LAK with a full core hole on r2SCAN geometries predicts that an O atom (neighbours Ga at 1.87 Å (which has 4 O), Ga at 1.91 Å (3 O), In at 2.12 Å (5 O); 3.0 Å from the defect) at an O vacancy (charge 0; the missing O was bonded to 1 In, 1 Ga and 1 Zn; nearest metals Ga at 1.5 Å, Zn at 1.7 Å, In at 2.1 Å, Ga at 2.8 Å and Ga at 3.3 Å) in low-density amorphous InGaZnO4 (5.53 g/cm³) (1 eV broadening, energy scale calibrated to ZnO's measured peak) (remark: not checked against measurements; a learned potential made the glass) has a σ_peak (O K-edge absorption, 1st of 3 peaks) of 1.22 Mb, an O K-edge absorption cross section at the 2nd of 3 peaks of 0.35 Mb and a maximum cross-section of the 3rd of 3 peaks in the O K-edge absorption spectrum of 0.40 Mb.
r2SCAN with half a core hole predicts that an O atom (neighbours Zn at 2.00 Å (which has 4 O), In at 2.17 Å (6 O), In at 2.17 Å (5 O), In at 2.20 Å (5 O); 2.75 Å from the defect) at an O vacancy (charge +2; the missing O was bonded to 3 In and 1 Zn; nearest metals In at 2.3 Å, In at 2.3 Å, Zn at 2.6 Å, In at 2.6 Å and In at 3.7 Å) in amorphous 5:1:3 indium-gallium-zinc oxide (1 eV broadening, energy scale calibrated to ZnO's measured peak) (remark: not checked against measurements; a learned potential made the glass) has a σ_peak (O K-edge absorption, 1st of 3 peaks) of 0.75 Mb, an O K-edge absorption cross section at the 2nd of 3 peaks of 0.99 Mb and a maximum cross-section of the 3rd of 3 peaks in the O K-edge absorption spectrum of 0.75 Mb.
r2SCAN with half a core hole gives an O atom (neighbours Zn at 1.98 Å (which has 4 O), Zn at 2.03 Å (4 O), In at 2.18 Å (6 O), In at 2.23 Å (6 O)) in amorphous 2:1:2 indium-gallium-zinc oxide (defect-free, quenched sample 2, 1 eV broadening, energy scale calibrated to ZnO's measured peak) (remark: not checked against measurements; a learned potential made the glass) a σ_peak (O K-edge absorption, 1st of 2 peaks) of 1.04 Mb and an O K-edge absorption cross section at the 2nd of 2 peaks of 1.13 Mb.